DFT results

Calculations on a pair of neutral Mg and Bi atoms in vacuum (lowest electronic state found, head-on collision, by centre-of-mass energy) with scalar-relativistic CCSD(T) (remark: not checked against measurements; lacks spin-orbit coupling, which matters here) yield an internuclear separation at closest approach for E = 1 eV of 2.225 Å, an internuclear separation at closest approach for E = 3 eV of 1.995 Å, an internuclear separation at closest approach for E = 10 eV of 1.684 Å, an internuclear separation at closest approach for E = 30 eV of 1.375 Å and an internuclear separation at closest approach for E = 100 eV of 1.065 Å.
With scalar-relativistic LDA, we obtain for a pair of neutral Se and Y atoms in vacuum (lowest electronic state found, head-on collision, by centre-of-mass energy) (remark: not checked against measurements) an internuclear separation at closest approach for E = 1000 eV of 0.620 Å and an internuclear separation at closest approach for E = 3000 eV of 0.4403 Å.
With scalar-relativistic Hartree-Fock, we obtain for an isolated pair of neutral Mo and Te atoms (lowest electronic state found, head-on collision, by centre-of-mass energy) (remark: not checked against measurements) an internuclear separation at closest approach for E = 1000 eV of 0.709 Å and an internuclear separation at closest approach for E = 3000 eV of 0.507 Å.
With scalar-relativistic MP2, we obtain for an isolated pair of neutral Na and Sc atoms (lowest electronic state found, head-on collision, by centre-of-mass energy) (remark: not checked against measurements) an internuclear separation at closest approach for E = 1000 eV of 0.4088 Å and an internuclear separation at closest approach for E = 3000 eV of 0.2503 Å.
With scalar-relativistic MP2, we obtain for a pair of neutral Mn and Ru atoms in vacuum (lowest electronic state found, head-on collision, by centre-of-mass energy) (remark: not checked against measurements; less sure, as one determinant describes the pair poorly; far from CCSD(T), as second order isn't enough) an internuclear separation at closest approach for E = 3 eV of 1.441 Å and an internuclear separation at closest approach for E = 10 eV of 1.350 Å.
With scalar-relativistic PBE0, we obtain for an isolated pair of neutral Na and V atoms (lowest electronic state found, head-on collision, by centre-of-mass energy) (remark: not checked against measurements) an internuclear separation at closest approach for E = 1 eV of 1.999 Å, an internuclear separation at closest approach for E = 3 eV of 1.737 Å, an internuclear separation at closest approach for E = 10 eV of 1.405 Å, an internuclear separation at closest approach for E = 30 eV of 1.148 Å, an internuclear separation at closest approach for E = 100 eV of 0.861 Å and an internuclear separation at closest approach for E = 300 eV of 0.606 Å.
With scalar-relativistic Hartree-Fock, we obtain for an isolated pair of neutral Ti and Ba atoms (lowest electronic state found, head-on collision, by centre-of-mass energy) (remark: not checked against measurements) an internuclear separation at closest approach for E = 3 eV of 2.297 Å, an internuclear separation at closest approach for E = 10 eV of 1.839 Å, an internuclear separation at closest approach for E = 30 eV of 1.498 Å, an internuclear separation at closest approach for E = 100 eV of 1.159 Å, an internuclear separation at closest approach for E = 300 eV of 0.882 Å and an internuclear separation at closest approach for E = 1000 eV of 0.616 Å.
With scalar-relativistic PBE0, we obtain for a pair of neutral Mg and Pb atoms in vacuum (lowest electronic state found, head-on collision, by centre-of-mass energy) (remark: not checked against measurements) an internuclear separation at closest approach for E = 300 eV of 0.811 Å, an internuclear separation at closest approach for E = 1000 eV of 0.566 Å and an internuclear separation at closest approach for E = 3000 eV of 0.3917 Å.
With scalar-relativistic MP2, we obtain for an isolated pair of neutral Ru and Os atoms (lowest electronic state found, head-on collision, by centre-of-mass energy) (remark: not checked against measurements; lacks spin-orbit coupling, which matters here) an internuclear separation at closest approach for E = 30 eV of 1.371 Å and an internuclear separation at closest approach for E = 100 eV of 1.164 Å.
With scalar-relativistic CCSD(T), we obtain for a pair of neutral Si and Se atoms in vacuum (lowest electronic state found, head-on collision, by centre-of-mass energy) (remark: not checked against measurements) an internuclear separation at closest approach for E = 1000 eV of 0.4945 Å and an internuclear separation at closest approach for E = 3000 eV of 0.3249 Å.
Calculations on a pair of neutral In and Hg atoms in vacuum (lowest electronic state found, head-on collision, by centre-of-mass energy) with scalar-relativistic LDA (remark: not checked against measurements) yield an internuclear separation at closest approach for E = 1 eV of 2.198 Å, an internuclear separation at closest approach for E = 3 eV of 2.037 Å, an internuclear separation at closest approach for E = 10 eV of 1.801 Å, an internuclear separation at closest approach for E = 30 eV of 1.557 Å, an internuclear separation at closest approach for E = 100 eV of 1.278 Å and an internuclear separation at closest approach for E = 300 eV of 1.019 Å.
With scalar-relativistic LDA, we obtain for a pair of neutral Lu and Os atoms in vacuum (lowest electronic state found, head-on collision, by centre-of-mass energy) (remark: not checked against measurements) an internuclear separation at closest approach for E = 300 eV of 0.970 Å, an internuclear separation at closest approach for E = 1000 eV of 0.752 Å and an internuclear separation at closest approach for E = 3000 eV of 0.575 Å.